HfTaTi2N4 (space group I4/mmm, no. 139), lattice parameters set to HfZrTi2N4 values | N12 | N(E) within ~0.2 eV of E_F 0.463 states/eV per atom